DFT results

Within HSE, oxygen vacancy with incorporated hydrogen near the interface between amorphous HfO2 and the amorphous Al2O3 beneath it (d_int = 0.1 Å (in a-Al2O3, from interface #1)) (remark: one site in one model; not checked against measurements) is found to have an E_bind (> 0 if bound) relative to interstitial H 4.6 Å into amorphous Al2O3, EF at CBM (a-HfO2) of 0.09 eV.